Simulation summary

r²SCAN+rVV10 run on Si₂Cl₆ on an otherwise clean Al(111) surface, coverage 0.91 per nm², intact (remark: this method missed its lab check; partly dissociated, with a bond stretched by over 18%; at best metastable, as a reacted form is lower in r2SCAN+rVV10) finished: E_ads (negative for stable adsorption) = -1.10 eV
PBEsol ΔSCF on r²SCAN+rVV10 geometries run on α-cristobalite SiO₂(101) slab with single (Q3) silanols at a coverage of 4.9 nm⁻², Si atom (in C5H14OSbSeSi; bonded to 3 C and Se) of the adsorbed product of the step O-Sb(OEt)2* + Se(SiMe3)2 → O-Sb(OEt)(Se(SiMe3))* + SiMe3(OEt) (earlier: Sb(OEt)3 binds at O-H and loses OEt as EtOH), coverage 0.61 per nm² (remark: not checked against measurements; the product may have lower forms; less sure, as electrons probably drifted into a level that the hole pulls down) finished: core-level Si 2p3/2 binding-energy shift (relative to Si bonded to 3 C and Se in gaseous Se(SiMe3)2) = 0.01 eV
DD-RSH-CAM run on cubic strontium titanium oxide [Pm-3m, #221], Pt on the Sr site (remark: this charge state isn't settled) finished: shortest Pt–O bond length, q = 0 = 2.01 Å, off-center displacement of Pt (charge state 0) = 1.59 Å
DFT-HSE06 run on near-interface Si vacancy bearing 2 H atoms in the HfO₂/Si(001) stack, 3.1 Å into the Si from interface 1, the upper (001) face of Si against HfO2 (remark: one site in one model) finished: net magnetic moment (spin only) in charge state 0 = 0.00 μB
RPBE//r²SCAN+rVV10 run on clean (0001) surface of AlN with aluminum adatoms in a 2×2 pattern, reaction B(C2H5)3(g) → B(C2H5)2* + C2H5* (dissociative adsorption; B(C2H5)2 goes to the Al adatom and C2H5 to the Al rest atom) at an adatom and the nearest rest atom (bare Al and bare Al), 1.00 nm² cell (remark: not checked against measurements) finished: E(pre-reaction complex) − E(surface) − E(gas-phase reactant) = 0.27 eV, reaction energy ΔE (separated reactants → product) = 0.50 eV
r²SCAN-D4//ωB97X-D3(BJ) run on the product complex of the gas-phase ligand exchange MoF5 + SiH(CH3)3 → MoHF4 + SiF(CH3)3, doublet (remark: not checked against measurements) finished: H − H(separated reactants) at 298 K = -85.7 kJ mol⁻¹
r²SCAN on HSE06 geometries run on monoclinic hafnium dioxide [P2₁/c, #14], pair made of an O-site vacancy and Lu on the Hf site, charge 0, spin 1/2, on the O site with 3 Hf at a mean 2.08 Å, about C1 symmetry, nucleus: O with 3 Hf at 2.10 to 2.26 Å and 1 Lu at 2.27 Å, 4.48 Å from the atom with the most spin finished: electric quadrupole interaction constant eQV_zz/h of O-17 = 1.48 MHz, N↑ − N↓ in the atom's Voronoi cell = 0.050 electrons
r²SCAN-D4/SMD//B3LYP-D4 run on Si-H bond oxidation by H₂O₂ in aqueous solution (Si cluster model SiH(SiH₃)₂-H), 1 further explicit water, etchant at 1 mol/L, multistep oxidation (remark: this method missed its lab check) finished: Gibbs free energy barrier at 25 °C (largest rise from the reactants or any preceding minimum) = 135.6 kJ mol⁻¹, log10 of the Eyring rate constant per bond (s⁻¹) at 25 °C and 1 M etchant = -11.0
rev-vdW-DF2 run on reaction NiCp(NO)(g) + 12/5 SiH2Cl2(g) → NiSi(s) + 4/5 CpH(g) + 7/5 SiCl2(g) + CO(g) + 2 HCl(g) + NH3(g) (remark: this method missed its lab check, putting depositions too far uphill) finished: reaction energy from total electronic energies = 0.69 eV, thermodynamic driving force as ΔG of reaction at 200 °C, each gas at 1 bar = -1.24 eV, thermodynamic driving force as ΔG of reaction at 300 °C, each gas at 1 bar = -1.64 eV, thermodynamic driving force as ΔG of reaction at 400 °C, each gas at 1 bar = -2.05 eV
ωB97M-V//r²SCAN+rVV10 run on F-covered monoclinic HfO₂(-111), 18.3 F atoms/nm², reaction Hf(PEt3)* + PEt3(g) → Hf(PEt3)2* at a top Hf atom (originally bonded to 6 F; already out on the surface, 6.3 Å from its lattice site), in a rebuilt form of the surface, 1.31 nm² cell (remark: not checked against measurements; crowded by its periodic images; the surface has many rebuilt forms, and lower ones may exist; the surface is metastable, as it has a lower form) finished: ΔE_uptake of the ligand = -1.59 eV
r²SCAN+rVV10//rev-vdW-DF2 run on the reaction CH3OH* → CH3* + OH* on Ir(111) precovered with 3.1 acac per nm², 1.61 nm² cell, acac: acetylacetonate (remark: the same calculation in rev-vdW-DF2 missed its lab check on clean surfaces' barriers; the layer has a lower arrangement that the search missed; the search may have missed a lower arrangement of the layer; only an estimate, as no saddle converged; it binds differently on the clean surface; the clean surface's cell may differ in width) finished: transition-state energy relative to that on the clean surface, both referenced to the gas phase = -0.60 eV
transition-state theory with Eckart tunneling on PW6B95-D3(BJ)//ωB97X-D3(BJ) run on gas-phase protolysis NbCp(CO)4 + HCOOH → Nb(HCOO)(CO)4 + CpH (remark: the same calculation in ωB97M-V missed its lab check on rates) finished: base-10 logarithm of the limiting high-pressure rate constant k∞ in cm³ molecule⁻¹ s⁻¹ at 100 °C = -36.1, base-10 logarithm of the limiting high-pressure rate constant k∞ in cm³ molecule⁻¹ s⁻¹ at 200 °C = -31.7, base-10 logarithm of the limiting high-pressure rate constant k∞ in cm³ molecule⁻¹ s⁻¹ at 300 °C = -28.8, base-10 logarithm of the limiting high-pressure rate constant k∞ in cm³ molecule⁻¹ s⁻¹ at 400 °C = -26.7
rev-vdW-DF2 run on clean Ru(0001), band of the symmetric C-H stretch of CH3 bonded to C (one mode per cell) at the reacting site after the step AlMe2(OiPr) → AlMe(OiPr)* + Me*, 1.0 nm² cell (remark: not checked against measurements; the product may have lower forms) finished: out-of-plane IR intensity per cell = 6.8 km/mol
r²SCAN+rVV10 run on hydroxylated (0001) surface of α-Al₂O₃ at a bridging OH coverage of 15.3 nm⁻², band of the bend of OH bonded to two Al (mixed with the bend of OH bonded to two Al and Ti; the 3rd highest in wavenumber of 3 such; 2 modes per cell) at the reacting site after the step O-SiMe3* + TiCl4 → O-TiCl3* + SiMe3Cl (earlier: SiMe3(NMe2) binds at O-H and loses NMe2 as HNMe2), 1.4 nm² cell (remark: the product may have lower forms; less sure, as it couples to atoms that were held) finished: share of the assigned vibration in the band = 65 %
DFT (LDA) run on polar Pca2₁ phase of Hf₀.₅Zr₀.₅O₂ with 6.25 cat.% Al and 3.12 cat.% W, stress-free, one quasi-random Zr15Hf14Al2WO64 cell, uniform polarization reversal with oxygen crossing the cation planes, through Pbcm (remark: not checked against measurements) finished: polarisation switching barrier = 144.9 meV per formula unit, energy of the polarization-reversed state with respect to the starting state, for a fixed dopant arrangement = 11.0 meV per formula unit, Ps along c (ΔP/2) = 72.9 μC/cm2
HSE06 on r²SCAN geometries run on amorphous oxide of Ga and Zn in the atomic ratio 1:1, O atom (bonded to 3 Ga; 2.96 Å from the defect) at an O vacancy with one H 3.9 Å away (charge -1; as H on metal; the missing O was bonded to 3 Ga; the metals nearest to the vacant site are Ga at 1.3 Å, Ga at 1.5 Å, Zn at 1.8 Å, Zn at 3.2 Å and Zn at 3.3 Å) (remark: such values missed their lab check; a learned potential made the glass; metals trap two of the electrons) finished: ¹⁷O NMR quadrupolar coupling parameter C_Q = 5.35 MHz